Simulation summary

* BaSrAsI (R3m), biaxially strained by +1.6% in the (11-20) plane, cell otherwise fixed: r2SCAN frequency of the lowest Γ-point optical mode (negative values denote imaginary frequencies) 47.68 cm⁻¹
* PtAl6 (C2/m): PBEsol frequency of the lowest Γ-point optical mode (negative values denote imaginary frequencies) 79.42 cm⁻¹, electron-phonon coupling strength λ 0.475, 300 K electron mean free path 11.20 nm
* Hf3Sn (Pm-3m): PBEsol+SOC frequency of the lowest Γ-point optical mode (negative values denote imaginary frequencies) 123.7 cm⁻¹
* Ag2CuSiSSe3 (Cm), with the lattice vectors of Ag2CdSiSSe3: PBEsol frequency of the lowest Γ-point optical mode (negative values denote imaginary frequencies) 49.31 cm⁻¹
* LaCu2P2 (I4/mmm): r2SCAN frequency of the lowest Γ-point optical mode (negative values denote imaginary frequencies) 103.4 cm⁻¹, ρab (phonon-limited, 300 K) 38.03 μΩ cm, phonon contribution to the c-axis resistivity at 300 K 22.50 μΩ cm, electron-phonon coupling strength λ 0.466, 300 K electron mean free path 5.880 nm
* NaBiZr2O6 (R3): r2SCAN+D3(BJ)-ATM frequency of the lowest Γ-point optical mode (negative values denote imaginary frequencies) 110.7 cm⁻¹, average electronic part of the relative permittivity 4.788, zero-frequency electronic refractive index (directional average) 2.188, optical anisotropy Δn (ne − no) -0.097
* In3GaNSb3 (Pm): PET-OMat-S (machine-learned potential) frequency of the lowest Γ-point optical mode (negative values denote imaginary frequencies) 19.80 cm⁻¹
* Ag2Cu3Zn (P4/mmm): PET-OMat-S (machine-learned potential) frequency of the lowest Γ-point optical mode (negative values denote imaginary frequencies) 77.13 cm⁻¹
* In4P2AsSb (P3m1), -2% isotropic strain within the (0001) plane: vdW-DF2 frequency of the lowest Γ-point optical mode (negative values denote imaginary frequencies) 26.88 cm⁻¹
* MoGeSi (C2/c): PET-OMat-S (machine-learned potential) frequency of the lowest Γ-point optical mode (negative values denote imaginary frequencies) 120.7 cm⁻¹
* CsLiSO4 (F-43m), with the lattice vectors of CsLiSeO4: r2SCAN frequency of the lowest Γ-point optical mode (negative values denote imaginary frequencies) 62.24 cm⁻¹, average electronic part of the relative permittivity 2.143, zero-frequency electronic refractive index (directional average) 1.464, optical anisotropy Δn (ne − no) 0.000
* ZnHgSe2 (P3m1): HSE06 frequency of the lowest Γ-point optical mode (negative values denote imaginary frequencies) 21.62 cm⁻¹
* Sr4As2ClBr (P2/m), biaxially strained by +2% in the (100) plane, cell otherwise fixed: PBEsol frequency of the lowest Γ-point optical mode (negative values denote imaginary frequencies) 45.62 cm⁻¹
* Ta3Al5 (Fmm2): PBEsol frequency of the lowest Γ-point optical mode (negative values denote imaginary frequencies) 53.96 cm⁻¹, electron-phonon coupling strength λ 1.016, 300 K electron mean free path 2.009 nm
* CsH2I (Pmmn), +2.4% biaxial strain in the (001) plane: r2SCAN frequency of the lowest Γ-point optical mode (negative values denote imaginary frequencies) -153.7 cm⁻¹, average electronic part of the relative permittivity 2.601, zero-frequency electronic refractive index (directional average) 1.613
* La2FeAlO6 (I4/m): SevenNet-0 (machine-learned potential) (remark: not the ground state) frequency of the lowest Γ-point optical mode (negative values denote imaginary frequencies) -105.4 cm⁻¹